Calculated properties

Crystal & Space group & Case & Method & Remark & Result \\
\hline
TiSnS2Se2 & P3m1, no. 156 & - & rVV10 & - & frequency of the lowest Γ-point optical mode (negative values denote imaginary frequencies) 25.17 cm⁻¹ \\
Sc2LuLaO6 & P4/mmm, no. 123 & - & MACE-MPA-0 (machine-learned potential) & - & frequency of the lowest Γ-point optical mode (negative values denote imaginary frequencies) -307.8 cm⁻¹ \\
Si2CGe & P-4m2, no. 115 & - & GGA-PBEsol & - & frequency of the lowest Γ-point optical mode (negative values denote imaginary frequencies) 137.7 cm⁻¹ \\
zinc germanium dinitride & R3m, no. 160 & - & GGA-PBE & - & frequency of the lowest Γ-point optical mode (negative values denote imaginary frequencies) 119.9 cm⁻¹ \\
Cu2AsBr & R3m, no. 160 & - & MACE-MPA-0 (machine-learned potential) & doubtful: it relaxed to a cell whose proportions differ from the given one's by over 8% & frequency of the lowest Γ-point optical mode (negative values denote imaginary frequencies) 33.52 cm⁻¹ \\
CuTa & P-6m2, no. 187 & - & BLYP & - & frequency of the lowest Γ-point optical mode (negative values denote imaginary frequencies) 100.7 cm⁻¹ \\
Al5ScN6 & C2/m, no. 12 & uniaxial strain ∥ [010]: +2%, transverse dimensions constant & GGA-PBEsol & - & frequency of the lowest Γ-point optical mode (negative values denote imaginary frequencies) 237.1 cm⁻¹; ε_∞ (isotropic average) 6.156; long-wavelength refractive index n_∞ averaged over polarisation directions 2.481 \\
ordered Sn0.5Si0.5C & R3m, no. 160 & - & PET-MAD-S 1.6+D3(BJ) (machine-learned potential) & - & frequency of the lowest Γ-point optical mode (negative values denote imaginary frequencies) 174.9 cm⁻¹ \\